Simulation summary

* TlCuF$_3$ (100) in I4/mcm, film thickness 11.9 Å: HSE (remark: doubtful: it includes the strain energy of another functional's geometry) γ$_{surf}$ 0.17 J m⁻²
* InGaTe3 in Cmc21: r²SCAN (remark: doubtful) extinction coefficient at 193 nm 2.298
* NpAsS (100) in P4/nmm, film thickness 9.5 Å: GGA-PBEsol mean distance to the closest neighbouring atom 2.661 Å, film thickness measured between the outermost atomic centers 7.637 Å, minimum interatomic distance 2.617 Å
* Ga6NP3As2 in Pm: PET-MAD-S 1.6 (machine-learned potential) K$_0$ 81 GPa
* Cs$_2$LiFeCl$_6$ in Fm$\bar{3}$m: PET-OMat-S (machine-learned potential) (remark: not the ground state) V/N 27.2 Å³ per atom
* CdHg$_2$STe$_2$ (100) in Imm2, film thickness 6.7 Å: r²SCAN mean distance to the closest neighbouring atom 2.664 Å, film thickness measured between the outermost atomic centers 5.117 Å, minimum interatomic distance 2.496 Å
* Sn5Ge4Si in C2, Pb substituting for Sn (site 4 of 5), 1 in 15: LDA D(E) averaged from about 0.4 eV below to about 0.4 eV above E$_F$ 0.082 states/eV per atom
* GaB$_5$P$_6$ in P1, silicon-on-boron substitution (site 3 of 5), 1 in every 10 substituted: GGA-PBEsol (remark: doubtful: it relaxed to a cell whose proportions differ from the given one's by over 8%) D(E) averaged from about 0.4 eV below to about 0.4 eV above E$_F$ 0.133 states/eV per atom
* In$_4$PAs$_3$ (010) in Cm, film thickness 10.7 Å: GGA-PBEsol electron affinity (EA) 4.20 eV
* Zr$_3$TiNb$_2$N$_6$ in P1, neutral oxygen in an interstitial position, supercell of 24 atoms: r²SCAN D(E) averaged from about 0.4 eV below to about 0.4 eV above E$_F$ 0.313 states/eV per atom
* Cr$_2$AgS$_4$ (001) in C2/m, film thickness 15.8 Å: PBEsol+DMFT maximum long-time d-shell magnetic moment in the paramagnetic phase 2.978 μ_B, maximum equal-time d-shell moment 3.232 μ_B
* Cs$_2$LiPO$_4$ in Cmc2$_1$, neutral cesium vacancy (7-fold site), 32-atom cell, chemical potentials of the pure elements: r²SCAN ΔE$_f$ 4.58 eV
* Ni$_3$Cu$_2$Al (0001) in P$\bar{3}$m1, film thickness 12.3 Å: r2SCAN+rVV10 vacuum work function 5.02 eV
* SrScIn, slab cut parallel to the (100) plane, ≈7-Å-thick layer with the outermost In substituted by Sn, indices in the ordered crystal's lattice basis: HSE D(E) averaged from about 0.2 eV below to about 0.2 eV above E$_F$ 0.791 states/eV per atom
* CuAl2-type FeSn$_2$: r2SCAN+rVV10 (remark: not the ground state) D(E) averaged from about 0.4 eV below to about 0.4 eV above E$_F$ 0.479 states/eV per atom, spin polarization near the Fermi level -20.42 %, maximum spin magnetic moment on a single atom 2.416 μ_B [expt.: ordered moment = 1.6 μB (tetragonal, for Fe, neutron diffraction)]
* RbAmO$_2$F$_2$ (11$\bar{2}$0) in R$\bar{3}$m, film thickness 8.5 Å: LDA+U ionisation energy 5.35 eV
* Ti$_6$C$_2$O (001) in P4$_2$/mnm, film thickness 13.7 Å: r2SCAN+D3(BJ)-ATM γ$_{surf}$ 3.55 J m⁻²
* SrSnS$_2$F in P4/nmm, neutral strontium vacancy, supercell of 40 atoms: r²SCAN (remark: doubtful) D(E) averaged from about 0.4 eV below to about 0.4 eV above E$_F$ 0.258 states/eV per atom
* ZrCoZn in P31m, ruthenium-on-cobalt substitution (9-fold site), 1 in every 9 substituted: GGA-PBEsol D(E) averaged from about 0.4 eV below to about 0.4 eV above E$_F$ 0.838 states/eV per atom
* Zr$_{15}$C$_{10}$N$_2$O$_3$ in P$\bar{1}$, distant pair: GGA-PBEsol D(E) averaged from about 0.4 eV below to about 0.4 eV above E$_F$ 0.297 states/eV per atom
* SrYAu$_2$Zn$_2$ (11$\bar{2}$0) in P$\bar{3}$m1, film thickness 6.8 Å: r²SCAN vacuum work function 3.37 eV
* TiMoW4PtAl in Pm: r²SCAN v$_t$ (polycrystal) 2.751 km/s, Debye temperature derived from elastic moduli 367.2 K
* LaNiSiN (100) in P4/nmm, film thickness 9.5 Å: LDA D(E) averaged from about 0.2 eV below to about 0.2 eV above E$_F$ 0.522 states/eV per atom
* Mn2FeAl3 in P4/mmm, (101) surface, 8.1 Å film: r²SCAN (remark: doubtful) magnetization M 1.25 μ_B/atom
* Cs$_2$LiMnO$_4$ in Cmc2$_1$, nitrogen-on-oxygen substitution (site 2 of 3), 1 in every 16 substituted: r²SCAN total spin magnetic moment of the cell 7 μ_B, maximum spin magnetic moment on a single atom 1.546 μ_B
* Sc2ZrGa2 in P4/mbm, Sn substituting for Ga, 1 in 12: HSE D(E) averaged from about 0.4 eV below to about 0.4 eV above E$_F$ 0.861 states/eV per atom
* Y3MnAl3SiGe in P-6: WC D(E) averaged from about 0.4 eV below to about 0.4 eV above E$_F$ 0.509 states/eV per atom, spin polarization near the Fermi level -46.57 %, maximum spin magnetic moment on a single atom 1.904 μ_B, magnetocrystalline anisotropy energy (positive for an easy axis) -0.031 meV/atom, uniaxial magnetocrystalline anisotropy constant K$_u$ (positive for easy axis) -0.267 MJ/m³, orbital moment of the most magnetic element 0.046 μ_B
* Ag$_3$AsS$_4$ in Pmn2$_1$, gallium-on-arsenic substitution, 1 in every 4 substituted: PET-OMat-S (machine-learned potential) substitution energy E$_{sub}$ -0.71 eV
* VS in Pnma: HSE D(E) averaged from about 0.2 eV below to about 0.2 eV above E$_F$ 0.612 states/eV per atom
* BaPbTiSnO$_6$ in Pmmm: HSE Pb–neighbour distance averaged over the 12 closest atoms 2.841 Å
* TaWMo$_4$ (100) in Cmmm, film thickness 6.7 Å: r²SCAN D(E) averaged from about 0.2 eV below to about 0.2 eV above E$_F$ 1.013 states/eV per atom
* SnGeSi$_2$Se$_8$ in C2, neutral tin vacancy, supercell of 48 atoms: HSE calculated largest gap near E$_F$ 1.328 eV, calculated E$_{gap}$ (HOMO-LUMO) 1.328 eV, total spin magnetic moment of the cell 2 μ_B, maximum spin magnetic moment on a single atom 0.409 μ_B